DFT results

Q: What does HSE06 ΔSCF on r²SCAN+rVV10 geometries give for a surface F atom (bonded to 2 Hf; level with the adsorbate-free surface's top heavy atom; one of 2 alike) beside intact adsorbed HfCp(NMe2)3 on fluorinated monoclinic HfO2(-111), with 18.3 F per nm² (coverage 0.76 per nm²) (remark: its lab check passed, but had no case like this; the surface is metastable, as it has a lower form; a bond of the surface opens)?
A: The E_B(F 1s) (adsorbate-free surface E_vac = 0, calibrated to one experimental line) is 693.15 eV.